Simulation summary

CuRhScSi in F4̄3m | DFT (r2SCAN) | cell volume per atom: 14.2 Å³ per atom
Cu₄As in I4/m | hybrid DFT (HSE06) | cell volume per atom: 12.9 Å³ per atom